Computed values

Task: estimate the hybrid DFT (HSE06) result for a Ca dopant on an Al site (Ca_Al) in 2H-AlN (charge 0, spin 1/2, about Cs symmetry, nucleus: Al with 4 N at 1.86 to 1.90 Å, 1.9 Å from the atom with the most spin, mean of 2 alike) (remark: the isotropic part lacks core polarization).
Answer: smallest-magnitude principal component of A(²⁷Al) -26.1 MHz, intermediate-magnitude principal component of A(²⁷Al) -28.2 MHz and principal ²⁷Al hyperfine coupling of largest magnitude -29.0 MHz

Q: What does hybrid DFT (HSE06) give for a vanadium dopant on an Al site in α-Al₂O₃ in R-3c (charge 0, spin 1, about C3 symmetry, nucleus: Al with 6 O at 1.85 to 1.97 Å, 2.81 Å from the atom with the most spin, mean of 3 alike) (remark: the isotropic part lacks core polarization)?
A: The smallest-magnitude principal component of A(²⁷Al) is 1.75 MHz, the intermediate-magnitude principal component of A(²⁷Al) is 1.78 MHz and the principal ²⁷Al hyperfine coupling of largest magnitude is 4.35 MHz.